r²SCAN run on tetragonal Sn2Ni2CaO7 (No. 139) (remark: not the ground state) finished: energy of formation = -1.7 eV/atom
PBEsol run on monoclinic In2ScLaN4 (No. 12) finished: energy of formation = -0.7 eV/atom